Calculated properties

rhombohedral PbTl2CaBr6 (R3) was studied in PBEsol (remark: doubtful), where its mean electron mass equals 1.12 electron masses.

Within LDA, an ultrathin sheet of trigonal BSe (P-3m1) (1 layer) is found to have a mean electron mass of 0.31 electron masses.

Within TM, MgAl2Se3S (Cm) is found to have a mean electron mass of 0.31 electron masses.

Within PBEsol, monoclinic ordered Cd0.8Zn0.2Se0.6S0.2Te0.2 (C2) is found to have a mean electron mass of 0.06 electron masses.

A sheet of RaGa2Br6 (R3) (1 layer) was studied in HSE06+D3(BJ), where its mean electron mass equals 0.94 electron masses.

Within HSE06, Na4Al2Sc2Te5Se3 (Cm) is found to have a mean electron mass of 0.32 electron masses.

Within r2SCAN, monoclinic Na3Fr2Br5 (C2/m) is found to have a mean electron mass of 0.34 electron masses.

monoclinic Tl2CaI4 (C2/m) was studied in optB88-vdW, where its mean electron mass equals 0.46 electron masses.

Within r2SCAN, CoSb2O3Br2 (P-1) (remark: not the ground state; doubtful) is found to have a mean electron mass of 4.24 electron masses.

Within r2SCAN, La4In3GaO12 (P-1) is found to have a mean electron mass of 0.49 electron masses.

K2Sc2TeSeS2 (Cm) was studied in WC (remark: doubtful), where its mean electron mass equals 0.67 electron masses.

Within SCAN+rVV10, KNaCdSnS4 (I-4) is found to have a mean electron mass of 0.31 electron masses.

NaHgSe (C2/m) was studied in r2SCAN-L, where its mean electron mass equals 0.25 electron masses.

Within LDA, monoclinic ordered W0.5Mo0.5SeTe (C2/m) (remark: doubtful) is found to have a mean electron mass of 0.53 electron masses.

Within HSE06+D3, an ultrathin sheet of monoclinic ordered MgBr0.5I1.5 (Pm) (1 layer) (remark: doubtful) is found to have a mean electron mass of 0.40 electron masses.

monoclinic Al4Ga6ScYN12 (C2) was studied in HLE17, where its mean electron mass equals 0.30 electron masses.

Within r2SCAN, orthorhombic NbSc2NaN4 (Fmm2) is found to have a mean electron mass of 1.52 electron masses.

Within PBEsol, monoclinic GaInBP3 (Cm) is found to have a mean electron mass of 0.35 electron masses.

Within PBEsol, Li3VO4 (P2/c) is found to have a mean electron mass of 3.27 electron masses.

monoclinic HgSbTeI (Cm) was studied in TASK, where its mean electron mass equals 0.29 electron masses.

orthorhombic Cd2BeSeTe2 (Imm2) was studied in PBEsol, where its mean electron mass equals 0.10 electron masses.

Cs2ZrCl4Br2 (C2/m) was studied in r2SCAN (remark: doubtful), where its mean electron mass equals 2.43 electron masses.

monoclinic ordered Ba0.5Sr0.5Bi2O6 (C2/m) was studied in vdW-DF, where its mean electron mass equals 0.40 electron masses.

Within r2SCAN, Au3TaS4 (P-43m) is found to have a mean electron mass of 0.24 electron masses.